a dielectric-dependent hybrid + spin-orbit coupling predicts that Ca0.5Pb0.5Sn0.75Ti0.25O3/KTa0.25Sb0.75O3 on Ca0.5Pb0.5Sn0.75Ti0.25O3(001) has a valence band offset of Ca0.5Pb0.5Sn0.75Ti0.25O3 with respect to KTa0.25Sb0.75O3 of 1.311 eV, a theoretical bandgap of Ca0.5Pb0.5Sn0.75Ti0.25O3 of 3.753 eV and a theoretical bandgap of KTa0.25Sb0.75O3 of 3.073 eV.

a dielectric-dependent hybrid + spin-orbit coupling predicts that Ba0.5Pb0.5Hf0.75Sn0.25O3/PbHfO3 on Ba0.5Pb0.5Hf0.75Sn0.25O3(001) has a valence band offset of Ba0.5Pb0.5Hf0.75Sn0.25O3 with respect to PbHfO3 of -0.511 eV, a theoretical bandgap of Ba0.5Pb0.5Hf0.75Sn0.25O3 of 4.521 eV and a theoretical bandgap of PbHfO3 of 3.298 eV.